Computed values

Calculations on YSi on Si(001), with segregated B with r²SCAN yield an energy per unit interface area of 1.00 J m-2.
With r2SCAN+rVV10, we obtain for Os(0001) on TiO₂(001) (brookite structure) an equilibrium interfacial distance d0 of 2.08 Å.
Calculations on Mo₂N(001) [I4₁/amd] grown on YPt₃(100) [Pm-3m] with r2SCAN+rVV10 yield a work of separation W_sep of 3.97 J m-2, a shortest interatomic distance across the interface of 2.15 Å and a contact potential difference V_CPD of -1.56 eV.
Calculations on the Al(111) [Fm-3m]/La₂SiO₅(100) [P2₁/c] contact with r2SCAN+rVV10 with HSE06 band edges (remark: this method failed a lab check: a barrier's change between two metals on one substrate) yield a barrier height ΦBn of 2.01 eV and a barrier height ΦBp of 4.23 eV.
With r2SCAN+rVV10, we obtain for Ho(10-10) [P6₃/mmc] grown on PtSi(011) [Pnma] a work of separation W_sep of 4.13 J m-2, a shortest interatomic distance across the interface of 2.84 Å and a contact potential difference V_CPD of -1.48 eV.
Calculations on a SiGe channel with an amorphous Hf₀.₁Zr₀.₉O₂ dielectric with r2SCAN with hybrid band edges (remark: a learned potential made the glass; this method failed its lab check) yield a conduction band offset (Hf0.1Zr0.9O2 relative to SiGe) of 1.624 eV and a valence band offset (barrier for holes) of 3.071 eV.
With r2SCAN+rVV10, we obtain for VTc(100) [Pm-3m] grown on Sr₄As₂O(001) [I4/mmm] (remark: this method failed a lab check: work of separation) a work of separation W_sep of 1.56 J m-2.
With r2SCAN+rVV10, we obtain for HfS₂(0001) [P-3m1] grown on SrTa₂O₆(101) [Pnma] a work of separation W_sep of 0.61 J m-2, a shortest interatomic distance across the interface of 1.94 Å and an interfacial dipole shift of 1.49 eV.
Calculations on a ZrCu₅/GaN(000-1) Schottky contact with r²SCAN yield an energy per unit interface area of 0.64 J m-2.
Calculations on Zn(0001) on TiO₂(001) (anatase structure) with r2SCAN+rVV10 (remark: this method failed a lab check: a work of adhesion's change between two substrates) yield a work of separation W_sep of 0.62 J m-2, a min(W_sep, 2γ_metal) of 0.62 J m-2 and a θc of 86 degrees.
With r2SCAN+rVV10, we obtain for Sb₂Te(0001) [P-3m1] grown on CuCl(110) [F-43m] a shortest interatomic distance across the interface of 2.48 Å and an interfacial dipole shift of -0.50 eV.
Calculations on the β-AlGaO₃/β-AlGa₀.₇₅In₀.₂₅O₃ heterojunction grown on β-Al₀.₅Ga₁.₅O₃(010) with a dielectric-dependent hybrid with spin–orbit coupling (remark: this method failed a lab check: barrier for holes) yield a valence-band offset (β-AlGaO3 minus β-AlGa0.75In0.25O3) of 0.057 eV.
With r2SCAN+rVV10, we obtain for MgAl₂O₄(100) [Fd-3m] grown on VN(100) [Fm-3m] (remark: this method missed its lab check) a total (electronic + ionic) out-of-plane dielectric constant of the film of 7.97.
Calculations on a NbRh₃/β-Ga₂O₃(100) Schottky contact with r2SCAN with HSE06 band edges (remark: this method failed its lab check) yield a barrier height ΦBn of 0.69 eV and a barrier height ΦBp of 3.49 eV.
With HSE06 with spin–orbit coupling, we obtain for Ge/Si0.03125Ge0.875Sn0.09375 on Si0.5Ge0.5(001) a conduction-band offset (Si₀.₀₃₁₂₅Ge₀.₈₇₅Sn₀.₀₉₃₇₅ minus Ge) of -0.080 eV, a valence-band offset (Ge minus Si₀.₀₃₁₂₅Ge₀.₈₇₅Sn₀.₀₉₃₇₅) of -0.211 eV, a computed bandgap of Ge of 0.681 eV and a computed bandgap of Si₀.₀₃₁₂₅Ge₀.₈₇₅Sn₀.₀₉₃₇₅ of 0.390 eV.
With r2SCAN with hybrid band edges, we obtain for a 4H-SiC channel with an amorphous Si₀.₁Hf₀.₉O₂ dielectric (remark: a learned potential made the glass) a valence band offset (barrier for holes) of 2.24 eV.